Q: What does r2SCAN with spin–orbit coupling + Boltzmann transport give for YCoGe2 in Cmcm (remark: the same calculation in r2SCAN missed its lab check)?
A: The a-axis phonon-limited resistivity at 295 K is 17.6 μΩ cm, the b-axis phonon-limited resistivity at 295 K is 61.4 μΩ cm, the ρc(295 K), phonon-limited is 14.2 μΩ cm and the ρph,avg at 295 K (average over directions) is 20.9 μΩ cm.